Computed values

| compound | space group | functional | result |
|---|---|---|---|
| Sc2PdAl | P4/mmm | DFT-r2SCAN | average atomic basin volume of scandium from Bader analysis 11.6 Å3; average atomic basin volume of palladium from Bader analysis 27.1 Å3; average atomic basin volume of aluminum from Bader analysis 24.2 Å3 |
| Na2TlNbBr8 | P-1 | r2SCAN+rVV10 | average atomic basin volume of sodium from Bader analysis 10.4 Å3; average atomic basin volume of thallium from Bader analysis 31.3 Å3; average atomic basin volume of niobium from Bader analysis 12.2 Å3; average atomic basin volume of bromine from Bader analysis 36.4 Å3 |
| BiAl(PO4)2 | C2/m | DFT-r2SCAN | average atomic basin volume of bismuth from Bader analysis 17.5 Å3; average atomic basin volume of aluminum from Bader analysis 3.2 Å3; average atomic basin volume of phosphorus from Bader analysis 2.8 Å3; average atomic basin volume of oxygen from Bader analysis 14.3 Å3 |
| ordered Cs0.5K0.5BeCl3 | C2/c | r2SCAN+rVV10 | average atomic basin volume of cesium from Bader analysis 38.1 Å3; average atomic basin volume of potassium from Bader analysis 21.1 Å3; average atomic basin volume of beryllium from Bader analysis 2.1 Å3; average atomic basin volume of chlorine from Bader analysis 36.4 Å3 |